According to r2SCAN meta-GGA, magnesium-site niobium in ordered Mg₀.₁₂₅Zn₀.₈₇₅Se [F-43m, no. 216] (an ordered alloy) (remark: the spin is unsure) has a local magnetic moment on the Nb atom in charge state 0, within its PAW sphere of 1.88 Bohr magnetons.